Computed values

HSE06-D3(BJ)//r²SCAN+rVV10 gives the reaction O-H* + HfCpCl3 → O-HfCl3* + CpH (HfCpCl3 = trichloro(cyclopentadienyl)hafnium) at a full inhibitor layer of acetic acid (bound by AcOH + OH* → C2H3O2* + H2O; 3.4 per nm²), less one molecule per cell, on a-SiO$_{2}$ (4.1 OH/nm²) (1.45 nm² surface unit cell) (remark: not checked against measurements; one patch of a glass that a learned potential made; the slab has a lower form) an energy of the transition state with respect to the separated reactants of 0.49 eV, a reaction barrier from the adsorbed state of 1.45 eV, a shift of the transition-state energy by the inhibitor, inhibited less uninhibited surface, each at its best site of 0.48 eV, a reaction energy from the separated reactants to the adsorbed products of -0.91 eV and a reaction energy between isolated reactants and isolated products of -0.63 eV.

rev-vdW-DF2//r²SCAN+rVV10 predicts that the reaction In(acac)2* + F* + Hacac(g) → In(acac)3* + HF(g) at a top In atom (originally bonded to 6 F) on InF$_{3}$(01$\bar{1}$2) surface (surface unit cell of 1.17 nm²) (remark: not checked against measurements; a state may be metastable; crowded by its periodic images) has a ΔE$_{uptake}$ of the ligand of 1.04 eV.

PBEsol + non-self-consistent spin-orbit coupling on rescaled r²SCAN geometries predicts that a free-standing 0.67 nm thick (111) film of Ir (Fm$\bar{3}$m) (3 atomic layers thick, top surface covered by an ordered fluorine overlayer at 7.8 atoms nm⁻², T = 300 K, current ∥ [10$\bar{1}$]) (remark: not checked against measurements) has a ballistic conductance per unit width for a Fermi level shift of -0.2 eV of 12.7 G₀/nm, a ballistic conductance per unit width for a Fermi level shift of -0.1 eV of 13.0 G₀/nm, a ballistic conductance per unit width for a Fermi level shift of +0.1 eV of 13.1 G₀/nm and a ballistic conductance per unit width for a Fermi level shift of +0.2 eV of 12.4 G₀/nm.

scalar-relativistic LDA gives a single gas-phase pair of neutral Y and Sn atoms (head-on approach along the lowest potential curve found, at the stated c.m. energy) (remark: not checked against measurements) an apsis of the collision at 1000 eV of 0.694 angstrom and an apsis of the collision at 3000 eV of 0.4892 angstrom.